{"compound": "trigonal Ag2NaFrPo2", "space_group": "P-3m1", "method": "r²SCAN+rVV10 shifted to the HSE06 gap", "calculated absorption onset relative to the band gap [eV]": 0.03, "direct-transition absorption onset at α = 10 × 10⁴ cm⁻¹ [eV]": 1.66, "α_dir(589 nm) [per μm]": 16, "ideal solar conversion efficiency of a 0.5 micron thick PV cell without phonon-assisted absorption [%]": 12.6}